crystal & symmetry & theory & calculated band-gap energy [eV] \\
\hline
Pt2S6Zr & C2/m & CAM-B3LYP & 4.7 \\